Formula, Space group, Theory, Remark, Mixing enthalpy with respect to P-6m2 Ni6TiGe4 and P-6m2 Ni6TiSi4 [meV per atom]
Ni6TiSiGe3, "P-6m2, no. 187", LDA, doubtful: it includes the strain energy of another functional's geometry, -19.20